SmPt6In (P4/mmm); r²SCAN; D_calc: 17.54 g/cm³; energy above the convex hull of competing phases: 38 meV atom⁻¹; density of states at the Fermi energy: 0.70 per eV per atom
Rb3K7Cd3O8 (Cm); GGA-PBEsol; D_calc: 3.93 g/cm³
Li2V(PO4)F2 (C2), element: Li; r²SCAN+U; calculated bandgap after full lithium extraction: 1.89 eV
Na3LaI3Br3 (Cm); r²SCAN+rVV10; calculated smallest direct band-gap energy E_g,dir: 3.54 eV